{"compound": "triclinic Ge4SeS3", "space_group": "P-1, No. 2", "system": "Nb replacing Ge (Nb_Ge), ordered compound, not a random alloy, Wyckoff site 2i, 3 × S at d_avg = 2.44 Å", "method": "DD-RSH-CAM", "distance from the Nb atom to its nearest neighbour, S (charge +2) [Å]": 2.46, "displacement of the Nb atom from the lattice site (charge +2) [Å]": 0.45, "distance from the Nb atom to its nearest neighbour, S (charge +1) [Å]": 2.49, "displacement of the Nb atom from the lattice site (charge +1) [Å]": 0.54, "distance from the Nb atom to its nearest neighbour, S (charge 0) [Å]": 2.52, "displacement of the Nb atom from the lattice site (charge 0) [Å]": 0.77}